{"compound": "TaNiGeSi", "space_group": "Pmn21", "system": "on the lattice of HfNiGeSi", "method": "LAK", "density of states within about 0.2 eV of the Fermi energy [states/eV per atom]": 0.572}
{"compound": "C₃Ta₂V", "space_group": "P3̄m1, #164", "system": "uniaxial strain ∥ [0001]: -0.8%", "method": "DFT-PBEsol", "density of states within about 0.2 eV of the Fermi energy [states/eV per atom]": 0.405}
{"compound": "B₄CoFe₂Ni", "space_group": "Pm, #6", "system": "(100) plane strained biaxially by -1.5%", "method": "AM05", "density of states within about 0.2 eV of the Fermi energy [states/eV per atom]": 0.494, "near-E_F spin polarization [%]": -59.46, "maximum site-projected spin moment [Bohr magnetons]": 0.640}
{"compound": "Al₂B₂N₃Sb", "space_group": "P3m1, #156", "method": "LAK", "density of states within about 0.2 eV of the Fermi energy [states/eV per atom]": 0.182}
{"compound": "hexagonal Sb₂Te", "space_group": "P3̄m1, #164", "system": "(0001) plane strained biaxially by +0.5%", "method": "r2SCAN+rVV10", "remark": "doubtful", "density of states within about 0.2 eV of the Fermi energy [states/eV per atom]": 0.088}
{"compound": "COSc₂", "space_group": "R3̄m, #166", "system": "biaxially strained by +1.6% in the (0001) plane, cell otherwise fixed", "method": "LDA (VWN)", "density of states within about 0.2 eV of the Fermi energy [states/eV per atom]": 0.070}
{"compound": "indium", "space_group": "Im3̄m, #229", "method": "DFT-PBE", "density of states within about 0.2 eV of the Fermi energy [states/eV per atom]": 0.477, "mean carrier speed at the Fermi energy [10⁵ m/s]": 14.44, "elastic stiffness constant C11 [GPa]": 33.93, "elastic stiffness constant C12 [GPa]": 34.74, "elastic stiffness constant C44 [GPa]": 9.91, "isotropic shear modulus μ (Hill approximation) [GPa]": 2.90, "expt.": "In (face-centred tetragonal, I4/mmm): shear modulus 3.73 GPa"}
{"compound": "MnAg", "space_group": "R-3m", "system": "on the lattice of MnCu", "method": "DFT-PBE", "density of states within about 0.2 eV of the Fermi energy [states/eV per atom]": 1.064, "mean carrier speed at the Fermi energy [10⁵ m/s]": 3.690, "near-E_F spin polarization [%]": 8.63, "maximum site-projected spin moment [Bohr magnetons]": 2.126}
{"compound": "ordered W₀.₄Mo₀.₆", "space_group": "Fmmm, #69", "method": "DFT-PBE", "density of states within about 0.2 eV of the Fermi energy [states/eV per atom]": 0.550}
{"compound": "ordered Si₀.₅Ge₀.₂₅Sn₀.₂₅", "space_group": "R3m, #160", "system": "uniaxial strain ∥ [0001]: +1%", "method": "DFT-PBEsol", "density of states within about 0.2 eV of the Fermi energy [states/eV per atom]": 0.067}
{"compound": "CuGeO₂", "space_group": "P4/nmm, #129", "method": "rev-vdW-DF2", "density of states within about 0.2 eV of the Fermi energy [states/eV per atom]": 0.272}
{"compound": "TaS4", "space_group": "P4/mcc", "method": "SCAN", "density of states within about 0.2 eV of the Fermi energy [states/eV per atom]": 0.201}
{"compound": "IrRu", "space_group": "P6̄m2, #187", "method": "DFT-PBE", "remark": "doubtful", "density of states within about 0.2 eV of the Fermi energy [states/eV per atom]": 0.965}
{"compound": "BaO₆Ru₂Sr", "space_group": "Amm2, #38", "system": "(001) plane strained biaxially by -1.2%", "method": "DFT-PBEsol", "density of states within about 0.2 eV of the Fermi energy [states/eV per atom]": 0.642, "energy difference ΔE with respect to the unstrained lattice [meV atom⁻¹]": 4.002, "⟨σ_∥⟩ (tension positive) [GPa]": -4.024}
{"compound": "AuBi₂Ga", "space_group": "P4/mmm, #123", "method": "r2SCAN+SOC", "density of states within about 0.2 eV of the Fermi energy [states/eV per atom]": 0.514, "mean carrier speed at the Fermi energy [10⁵ m/s]": 7.305}
{"compound": "AgCuRu", "space_group": "P3m1, #156", "method": "DFT-r2SCAN", "density of states within about 0.2 eV of the Fermi energy [states/eV per atom]": 0.856}
{"compound": "B2 CoFe", "space_group": "Pm-3m", "system": "at 3 GPa", "method": "DFT-PBEsol", "density of states within about 0.2 eV of the Fermi energy [states/eV per atom]": 0.734, "near-E_F spin polarization [%]": -61.76, "maximum site-projected spin moment [Bohr magnetons]": 2.702, "expt.": "CoFe (ordered CsCl type, Pm-3m) at ambient pressure: ordered moment 3.05 μB (for Fe, approximate)"}
{"compound": "N₂VW", "space_group": "Imm2, #44", "method": "DFT-r2SCAN", "density of states within about 0.2 eV of the Fermi energy [states/eV per atom]": 0.511, "mean carrier speed at the Fermi energy [10⁵ m/s]": 3.948}
{"compound": "ReS₄W", "space_group": "P6̄m2, #187", "method": "DFT-PBE", "density of states within about 0.2 eV of the Fermi energy [states/eV per atom]": 0.486, "near-E_F spin polarization [%]": 27.11, "maximum site-projected spin moment [Bohr magnetons]": 0.524}
{"compound": "Ga₂InPSb₂", "space_group": "P3m1, #156", "system": "in the InGa₂PAs₂ lattice", "method": "PBE+D3(BJ)", "density of states within about 0.2 eV of the Fermi energy [states/eV per atom]": 0.104}
{"compound": "HfWSe2Te2", "system": "sheet", "method": "DFT-PBE", "density of states within about 0.2 eV of the Fermi energy [states/eV per atom]": 0.566}
{"compound": "Al₂GaSiSr", "space_group": "P3̄m1, #164", "system": "uniaxial strain ∥ [11̄00]: +2%", "method": "PBEsol+D3(BJ)", "density of states within about 0.2 eV of the Fermi energy [states/eV per atom]": 0.319, "energy difference ΔE with respect to the unstrained lattice [meV atom⁻¹]": 1.686, "uniaxial stress σ (positive in tension) [GPa]": 1.109}
{"compound": "zinc-blende Sn₀.₅Ge₀.₅", "system": "pressure: 4 GPa", "method": "revPBE+SOC", "remark": "doubtful", "density of states within about 0.2 eV of the Fermi energy [states/eV per atom]": 0.018}
{"compound": "CuPt₇", "space_group": "Fm3̄m, #225", "system": "uniaxial strain ∥ [110]: +1%", "method": "DFT-PBE", "density of states within about 0.2 eV of the Fermi energy [states/eV per atom]": 1.191}